Calculated properties

According to r²SCAN-D4//ωB97X-D3(BJ), CuBr⁺ formation from gas-phase CuClBr (e⁻ + CuClBr → CuBr⁺ + Cl + 2e⁻) (remark: not checked against measurements; the double hybrid and the other functionals disagree) has a thermochemical threshold energy at 0 K of 12.61 eV.

At the PBE0-D3(BJ)//ωB97X-D3(BJ) level, the gas-phase reaction e + PdO$_{2}$ → PdO + O⁺ + 2e (remark: not checked against measurements; a ground state's spin is unsure) shows a thermochemical threshold energy at 0 K of 16.45 eV.